Simulation summary

Within transition-state theory on r2SCAN+rVV10, the reaction Si-O + HCl → Si-Cl + H-O of one molecule with one Si-O bond in amorphous carbon-doped silicon oxide (SiCOH) with a methyl/Si molar ratio of unity (represented by Si₂₂C₂₂O₃₃H₆₆) (at one 1.64 Å bond picked for a low transition state, with the attacked Si bonded to O at 1.61, O at 1.64, O at 1.64 and C at 1.84 Å, and the leaving O to 2 Si at an angle of 127° to the bond) (remark: not checked against measurements; the glass is a bond-switching model; rough, as the saddle's unstable mode wasn't resolved; no tunnelling or back reaction) is found to have a log10 of the pre-exponential factor in s⁻¹ at 25 °C, including the zero-point contribution of 10.6, a log10 of the rate constant in s⁻¹ from the pre-reaction complex at 400 °C of 0.7, a reaction rate per bond at 400 °C in equilibrium with a gas reservoir at 1 bar (log10 of the value in s⁻¹) of -2.6, a log10 of the pre-exponential factor in s⁻¹ at 400 °C, including the zero-point contribution of 11.2, a log10 of the rate constant in s⁻¹ from the pre-reaction complex at 900 °C of 5.4 and a reaction rate per bond at 900 °C in equilibrium with a gas reservoir at 1 bar (log10 of the value in s⁻¹) of 0.8. The reaction Si-N + CH3OH → Si-OCH3 + H-N of one molecule with one Si-N bond in amorphous SiCN:H dielectric whose H atomic fraction is 39% (represented by Si₃₆N₂₂C₂₈H₅₄) (single representative site, d(Si–N) = 1.77 Å, attacked Si coordination: 1 N + 3 C, leaving N coordination: 3 Si, ∠Si–N–Si = 113° and 119° to the breaking bond) was studied in transition-state theory on r2SCAN+rVV10 (remark: not checked against measurements; the glass is a bond-switching model; no tunnelling or back reaction), where its log10 of the pre-exponential factor in s⁻¹ at 25 °C, including the zero-point contribution equals 14.6, its log10 of the rate constant in s⁻¹ from the pre-reaction complex at 400 °C equals -1.8, its reaction rate per bond at 400 °C in equilibrium with a gas reservoir at 1 bar (log10 of the value in s⁻¹) equals -7.6, its log10 of the pre-exponential factor in s⁻¹ at 400 °C, including the zero-point contribution equals 13.5, its log10 of the rate constant in s⁻¹ from the pre-reaction complex at 900 °C equals 4.4 and its reaction rate per bond at 900 °C in equilibrium with a gas reservoir at 1 bar (log10 of the value in s⁻¹) equals -2.2. Within transition-state theory on r2SCAN+rVV10, the reaction Si-O + HF → Si-F + H-O of one molecule with one Si-O bond in amorphous SiO₂ (densified) (for one 1.65 Å Si–O bond chosen for its low-energy transition state, attacked Si coordinated by 4 O, leaving O by 2 Si, Si–O–Si angle 123°) (remark: not checked against measurements; the glass is a bond-switching model; no tunnelling or back reaction) is found to have a log10 of the pre-exponential factor in s⁻¹ at 25 °C, including the zero-point contribution of 13.6, a log10 of the rate constant in s⁻¹ from the pre-reaction complex at 400 °C of 8.6, a reaction rate per bond at 400 °C in equilibrium with a gas reservoir at 1 bar (log10 of the value in s⁻¹) of 3.9, a log10 of the pre-exponential factor in s⁻¹ at 400 °C, including the zero-point contribution of 13.0, a log10 of the rate constant in s⁻¹ from the pre-reaction complex at 900 °C of 10.3 and a reaction rate per bond at 900 °C in equilibrium with a gas reservoir at 1 bar (log10 of the value in s⁻¹) of 4.8. Within transition-state theory on r2SCAN+rVV10, the reaction Al-N + H2O → Al-OH + H-N of one molecule with one Al-N bond in vitreous Al₃O₃N (attack at Al with 2 O and 2 N nearest neighbors, breaking a typical 1.78 Å bond to N, which has 4 Al neighbors and bond angles of 94°, 110° and 116° with that bond) (remark: not checked against measurements; a learned potential made the glass; other bonds change too; rough, as the saddle's unstable mode wasn't resolved; the attacked bond doesn't fully break; a higher saddle may lie on the way; no tunnelling or back reaction) is found to have a log10 of the pre-exponential factor in s⁻¹ at 25 °C, including the zero-point contribution of 12.8, a log10 of the pre-exponential factor in s⁻¹ at 400 °C, including the zero-point contribution of 13.0 and a log10 of the pre-exponential factor in s⁻¹ at 900 °C, including the zero-point contribution of 13.2.